At the GGA-PBEsol level, wz-Al0.75Sc0.25N with a cation-site La concentration of 16.7% (stress-free, Al28Sc12La8N48 SQS supercell, one configuration, monodomain) (remark: not checked against measurements) shows a C11 of 210 GPa, a C12 of 127 GPa, a C13 of 114 GPa, a C33 of 195 GPa and a C44 of 61 GPa.
At the GGA-PBEsol level, Hf0.5Zr0.5O2:Si (polar orthorhombic, Pca2_1) with Si on 6.25% of cation sites and 1.56% of O sites vacant, the vacancies uncompensated (fully relaxed, one Hf15Zr15Si2O63 special quasirandom structure (SQS), single-domain, x_1 along the long axis and x_3 along P, with P referenced to fluorite) (remark: not checked against measurements) shows a C11 of 302 GPa, a C22 of 369 GPa, a C33 of 376 GPa, a C23 of 133 GPa, a C13 of 99 GPa and a C12 of 124 GPa.
At the DFT-LDA level, wz-Al0.75Sc0.25N with a cation-site Ga concentration of 8.33% ((0001)-oriented film at +3% biaxial strain, single Al32Sc12Ga4N48 special quasirandom structure, monodomain) (remark: not checked against measurements) shows a C11 of 296 GPa, a C12 of 132 GPa, a C13 of 130 GPa, a C33 of 163 GPa and a C44 of 119 GPa.
According to r2SCAN+rVV10, polar orthorhombic (Pca21) HfO2 with Mg on 3.12% of the cation sites and compensating vacancies on 1.56% of the O sites ((111) layer strained biaxially by +3%, random alloy modelled by a single Hf31MgO63 SQS, no domain walls, long axis as 1 and polarization direction as 3, fluorite taken as the nonpolar reference) (remark: not checked against measurements) has a C11 of 218 GPa, a C22 of 369 GPa, a C33 of 375 GPa, a C23 of 103 GPa, a C13 of 45 GPa and a C12 of 72 GPa.
According to DFT-LDA, polar orthorhombic (Pca21) ZrO2 with Ce on 6.25% of the cation sites ((001) film at +1% biaxial strain, one quasi-random Zr30Ce2O64 cell, single domain, axis 1 the long one and 3 along the polarization as counted from fluorite) (remark: not checked against measurements) has a C11 of 351 GPa, a C22 of 379 GPa, a C33 of 350 GPa, a C23 of 127 GPa, a C13 of 116 GPa and a C12 of 139 GPa.
At the DFT-LDA level, polar orthorhombic (Pca21) Hf0.5Zr0.5O2 with Zn on 6.25% of the cation sites and compensating vacancies on 3.12% of the O sites (fully relaxed, one Hf15Zr15Zn2O62 special quasirandom structure (SQS), single-domain, x_1 along the long axis and x_3 along P, with P referenced to fluorite) (remark: not checked against measurements) shows a C11 of 359 GPa, a C22 of 381 GPa, a C33 of 388 GPa, a C23 of 137 GPa, a C13 of 123 GPa and a C12 of 153 GPa.
According to DFT-LDA, phosphorus-substituted AlN in the wurtzite structure at an anion-site concentration of 4.17% (fully relaxed Al48P2N46 supercell, single-domain) (remark: not checked against measurements) has a C11 of 375 GPa, a C12 of 140 GPa, a C13 of 106 GPa, a C33 of 360 GPa and a C44 of 109 GPa.
According to GGA-PBEsol, polar orthorhombic (Pca21) ZrO2 with 12.5% Ce on the cation sites, the dopants filling adjacent cation planes in turn, normal to the b axis (mechanically free, Zr28Ce4O64 cell, monodomain, long axis as 1, polarization as 3, sign of P taken from the fluorite reference) (remark: not checked against measurements) has a C11 of 338 GPa, a C22 of 371 GPa, a C33 of 367 GPa, a C23 of 135 GPa, a C13 of 120 GPa and a C12 of 140 GPa.
At the r2SCAN+rVV10 level, Pca2₁ Hf0.5Zr0.5O2 ((011) layer strained biaxially by -2%, random alloy modelled by a single Hf16Zr16O64 SQS, no domain walls, long axis as 1 and polarization direction as 3, fluorite taken as the nonpolar reference) (remark: not checked against measurements) shows a C11 of 452 GPa, a C22 of 436 GPa, a C33 of 406 GPa, a C23 of 146 GPa, a C13 of 142 GPa and a C12 of 186 GPa.
According to r²SCAN, wurtzite ZnO with Hf on 4.17% of the cation sites and compensating vacancies on 4.17% of the cation sites (stress-free, one quasi-random Zn44Hf2O48 cell, single domain) (remark: not checked against measurements) has a C11 of 185 GPa, a C12 of 112 GPa, a C13 of 98 GPa, a C33 of 159 GPa and a C44 of 36 GPa.
According to r2SCAN+rVV10, Pca2₁ Hf0.5Zr0.5O2 with an uncompensated oxygen-vacancy concentration of 3.12% of the O sublattice ((111) layer strained biaxially by 0%, random alloy modelled by a single Hf16Zr16O62 SQS, no domain walls, long axis as 1 and polarization direction as 3, fluorite taken as the nonpolar reference) (remark: not checked against measurements) has a C11 of 387 GPa, a C22 of 386 GPa, a C33 of 352 GPa, a C23 of 122 GPa, a C13 of 114 GPa and a C12 of 154 GPa.
According to GGA-PBEsol, polar orthorhombic (Pca21) Hf0.5Zr0.5O2 with La on 12.5% of the cation sites and compensating vacancies on 3.12% of the O sites ((001) layer strained biaxially by 0%, random alloy modelled by a single Hf14Zr14La4O62 SQS, no domain walls, long axis as 1 and polarization direction as 3, fluorite taken as the nonpolar reference) (remark: not checked against measurements) has a C11 of 299 GPa, a C22 of 343 GPa, a C33 of 360 GPa, a C23 of 129 GPa, a C13 of 113 GPa and a C12 of 125 GPa.
At the GGA-PBEsol level, polar orthorhombic (Pca21) Hf0.5Zr0.5O2 with Ba on 3.12% of the cation sites and compensating vacancies on 1.56% of the O sites ((001) film at -1% biaxial strain, one quasi-random Zr16Hf15BaO63 cell, single domain, axis 1 the long one and 3 along the polarization as counted from fluorite) (remark: not checked against measurements) shows a C11 of 391 GPa, a C22 of 355 GPa, a C33 of 366 GPa, a C23 of 125 GPa, a C13 of 122 GPa and a C12 of 160 GPa.
At the GGA-PBEsol level, polar orthorhombic (Pca21) Hf0.5Zr0.5O2 with Al on 6.25% of the cation sites and Ta on 6.25% of the cation sites (stress-free, one quasi-random Hf14Zr14Al2Ta2O64 cell, single domain, axis 1 the long one and 3 along the polarization as counted from fluorite) (remark: not checked against measurements) shows a C11 of 330 GPa, a C22 of 377 GPa, a C33 of 376 GPa, a C23 of 127 GPa, a C13 of 98 GPa and a C12 of 127 GPa.
According to r²SCAN, polar orthorhombic (Pca21) Hf0.5Zr0.5O2 with Sc on 6.25% of the cation sites and compensating vacancies on 1.56% of the O sites ((111) film at 0% biaxial strain, one quasi-random Hf15Zr15Sc2O63 cell, single domain, axis 1 the long one and 3 along the polarization as counted from fluorite) (remark: not checked against measurements) has a C11 of 362 GPa, a C22 of 392 GPa, a C33 of 395 GPa, a C23 of 130 GPa, a C13 of 108 GPa and a C12 of 142 GPa.
According to r²SCAN, wurtzite Zn0.67Mg0.33O with Ca on 4.17% of the cation sites (stress-free, one quasi-random Zn30Mg16Ca2O48 cell, single domain) (remark: not checked against measurements) has a C11 of 200 GPa, a C12 of 117 GPa, a C13 of 104 GPa, a C33 of 179 GPa and a C44 of 43 GPa.